{"formula": "cubic InP", "sg": "F-43m", "case": "B_In defect, defect charge 0, local symmetry Td", "xc": "HSE06 at r²SCAN's lattice", "⟨d(B–P)⟩ (defect B, 4 neighbors, 64-site cell, 1 k-point) [angstrom]": 2.102}